Simulation summary

Q: What does hybrid DFT (HSE06) give for substitutional O on the P site neighboring H in an interstitial position (O_P–Hᵢ) in InP?
A: The metastable double donor level (2+/+) above E_v is 0.85 eV and the metastable double donor level (2+/+) below E_c is 0.50 eV.

Q: What does r2SCAN with HSE06 band edges give for a vacancy on the Ce sublattice (V_Ce) in fluorite CeO₂?
A: The number of unpaired electrons per defect of charge -4 is 0.00.